r2SCAN + T-matrix and Boltzmann transport gives Zr on C's site in 4H-SiC (space group P63mc) (4H polytype, quasi-cubic (k) C site, charge +2, Zr relaxed off the site, no free-carrier scattering, averaged over directions) (remark: this method missed its lab check on dopants that give free carriers; the defect's scattering is probably a little low; rough, as it's largely extrapolated to long waves) a lattice thermal conductivity κ_L (300 K, 1e21 defects/cm³) of 39.1 W/m-K.